First-principles data

## orthorhombic WFe2O6 in Aea2, no. 41
r2SCAN+U results
E_form: -1.83 eV/atom

## tetragonal CrVC in P4/nmm, no. 129, double counting: fixed, bands: pbesol, kelvin: 600
PBEsol+DMFT at 600 K with a fixed double counting results
magnetic-ion contribution to the states at the poorer edge of the DMFT gap (0 if there is no gap or a wide band sets it): 0.00 %

## orthorhombic MoGaCuO5 in Pbca, no. 61
r2SCAN results
crystal density: 5.73 g/cm^3
formation energy ΔE_cp relative to the most competing phases: 36 meV/atom
crystal binding energy relative to isolated atoms: 5.08 eV/atom

## Ba4Mn6BiSbAs6 in Immm
r2SCAN results
bulk modulus: 47 GPa

## GeSeS2 in P212121
HSE06 with spin-orbit coupling results
calculated bandgap: 2.42 eV

## Na2Sr9Ni4O18 in P321
r2SCAN results
V/N: 13.1 Å³ per atom

## RuNb2O5 in P-1
r2SCAN results
crystal density: 5.46 g/cm^3
formation energy ΔE_cp relative to the most competing phases: 63 meV/atom
crystal binding energy relative to isolated atoms: 6.64 eV/atom
DOS(E_F): 0.14 per eV per atom

## triclinic TiCrF8 in P-1, no. 2
r2SCAN+U+rVV10 results
E_form: -3.09 eV/atom

## Ru3Au5 in Cmmm
r2SCAN results
V/N: 16.4 Å³ per atom

## hexagonal AlMn3Ti2 in P63/mmc, no. 194, (20-21)-oriented surface, non-spin-polarized
PBEsol results
surface energy σ: 2.92 J/m²

## hexagonal InFeO3 in P63/mmc, no. 194
r2SCANh results
total magnetic moment per atom: 0.00 μB per atom

## trigonal ZrGaSc2ZnN5 in P3m1, no. 156
r2SCAN results
E_form: -1.45 eV/atom

## Ba3Sc4O9 in P-31c, (10-13) surface
r2SCAN results
remark: may be polar
surface energy σ: 1.16 J/m²

## Ba3B2 in C2/m
r2SCAN results
maximum magnetic moment on an individual atom: 0.05 μB
saturation magnetisation μ_0M_s: 0.01 T
absolute value of the spin polarization at E_F: 1 %

## monoclinic CuCa2TeO6 in P21/c, no. 14
r2SCAN results
total magnetic moment per atom: 0.00 μB per atom

## Rb7Mn2I11 in C2/c
r2SCAN+U results
E_form: -1.45 eV/atom

## rhombohedral AlF (aluminum monofluoride) in R-3, no. 148
r2SCAN results
total magnetic moment per atom: 0.00 μB per atom

## orthorhombic MoLi4O4 in Cmcm, no. 63
r2SCAN results
E_form: -2.01 eV/atom

## SrY2SnTe2 in P-3m1
r2SCAN results
V/N: 32.5 Å³ per atom

## monoclinic Bi2CaSiO6 in Cc, no. 9
r2SCAN results
V/N: 14.4 Å³ per atom

## orthorhombic Fe5ZrGe in Pnma, no. 62
r2SCAN results
maximum magnetic moment on an individual atom: 2.65 μB
saturation magnetisation μ_0M_s: 1.38 T
absolute value of the spin polarization at E_F: 20 %
energy by which FM order is favored over the best competing order: 67 meV per magnetic atom

## tetragonal Pt4PdMn5 in P4/m, no. 83, (101)-oriented surface
r2SCAN results
surface energy σ: 2.12 J/m²

## monoclinic InScBa3N4 in P21/c, no. 14
r2SCAN results
calculated bandgap: 2.00 eV

## rhombohedral TaAg2SbO6 in R-3, no. 148
r2SCAN results
shear modulus μ: 86 GPa
modulus of elasticity: 224 GPa